Q: What does rev-vdW-DF2 give for (CH3)2NNH2* on Mo(110)?
A: The ΔZPE of adsorption is 0.06 eV, the net Bader charge of the adsorbate is 0.01 e, the ΔΦ upon adsorption (1 adsorbate per 1.12 nm²) is -1.32 eV and the highest harmonic vibrational frequency of the adsorbate is 3316 1/cm.